First-principles data

At the r²SCAN+rVV10 level, BiC<sub>2</sub>O<sub>3</sub> (C2/m, no. 12) shows a mean atomic volume of 13.5 Å3/atom. At the PBEsol with the coupling to phonons level, MoPdZr<sub>2</sub> (P4/mmm, no. 123) shows a Sommerfeld coefficient of 9.14 mJ/(mol K²). According to r²SCAN+rVV10, As<sub>4</sub>B<sub>5</sub>O<sub>20</sub>Sb (I-4, no. 82) has a heat of formation of -1.84 eV per atom. According to r2SCAN, perovskite NaO<sub>3</sub>Sb (Pnma, no. 62) has a total (electronic + ionic) dielectric constant used for polaron modeling of 12.2. According to r2SCAN, BaIn<sub>2</sub>IrPb<sub>2</sub> (Pmma, no. 51) has a net spin moment of 0.00 μB per atom. According to r²SCAN, of the electrons alone, at long wavelengths, ordered Cs<sub>0.2</sub>Li<sub>0.8</sub>Cl (Pmc2<sub>1</sub>, no. 26) has an index of refraction of 1.576 and an optical anisotropy Δn of 0.007. According to r²SCAN+rVV10, C<sub>2</sub>F<sub>3</sub>HgO<sub>2</sub> (P-1, no. 2) has a net spin moment of 0.00 μB per atom. At the GW (G₀W₀@r²SCAN) level, K<sub>2</sub>MoO<sub>3</sub>S (C2/m, no. 12) (start: r²SCAN) shows a calculated VBM–CBM gap of 5.47 eV. According to r2SCAN, AgHgLiMg (F-43m, no. 216) has a heat of formation of -0.26 eV per atom. At the r²SCAN+rVV10 with independent particles and r²SCAN+rVV10's gap, where absorption reaches 1 per μm level, Cs<sub>2</sub>P<sub>3</sub> (Fmmm, no. 69) shows an absorption onset (α = 1 μm⁻¹) of 1.41 eV. According to an independent-particle absorption spectrum (r²SCAN+rVV10, shifted to G0W0's gap), AlClO (Pca2<sub>1</sub>, no. 29) has an Abbe number V<sub>d</sub> of 80.2, a polarization anisotropy of the absorption onset of 0.49 eV, a photovoltaic efficiency limit for an absorber thickness of 500 nm of 0.0 %, an abs. coeff. (230 nm) of 0.00 per μm, a birefringence at 230 nm of 0.081 and a real refractive index (230 nm) of 1.63. According to r²SCAN with spin-orbit coupling, GeI<sub>6</sub>LaNa (P312, no. 149) has an E<sub>g</sub> (r2SCAN+SOC) of 2.91 eV. At the r²SCAN+rVV10 level, BaO<sub>8</sub>Tl<sub>4</sub>V<sub>2</sub> (Cm, no. 8) shows a net spin moment of 0.00 μB per atom. According to HSE06, AlHg<sub>2</sub>PSe<sub>2</sub> (Cc, no. 9) has a mean atomic volume of 26.3 Å3/atom. At the r²SCAN+rVV10 level, AgNaSe<sub>4</sub>Y<sub>2</sub> (P2/m, no. 10) shows a crystal density of 5.32 g/cm^3, a formation energy ΔE<sub>cp</sub> relative to the most competing phases of 24 meV per atom and an E<sub>coh</sub> per atom of 4.66 eV per atom. According to PBEsol, Sr2Mg2Au (Immm) (wavelength: 350, thickness: 10) has a color coordinate b* of 8, a C* (CIE L*C*h) of 9, a total solar absorptance of a smooth, flat surface of 29 %, a visible light transmittance of a film 10 nm thick of 47 %, a width of the photon-energy range with indefinite permittivity of 0.00 eV and a reflectance contrast between polarisations at 350 nm of 15 points.